Computed values

bare Ru(0001), tricarbonyl(trimethylenemethane)ruthenium adsorbed on a full inhibitor layer of 1,2,4-triazole (bound by triazole → C2H3N3*; 3.8 per nm²), 1.57 nm² cell / r2SCAN+rVV10 (remark: the adsorbed precursor has a lower state, perhaps behind a barrier) / shortest distance from the molecule's H to an inhibitor's N: 2.31 Å / height of the precursor's Ru above the undisturbed layer's top heavy atom: 3.3 Å / net Bader charge of the adsorbed molecule: -0.04 e